{"compound": "HfTiC", "space_group": "No. 160", "method": "vdW-DF-C09", "E_f [eV/atom]": -0.73}
{"compound": "body-centered cubic Nb (110) surface", "system": "t_film = 7.0 Å", "method": "WC", "remark": "doubtful: it includes the strain energy of another functional's geometry", "specific surface energy [J/m²]": 2.40, "measured": "Nb (Im-3m): mean surface energy 2.1 J/m² (high temperature, near melting point)"}
{"compound": "RbSrAu10", "space_group": "P6/mmm", "method": "SevenNet-0 (machine-learned potential)", "compression modulus [GPa]": 77}
{"compound": "ZrSnS₂Se₂", "space_group": "No. 6", "system": "free-standing 2D crystal, 1 ML", "method": "DFT-LDA", "calculated energy band gap [eV]": 0.00}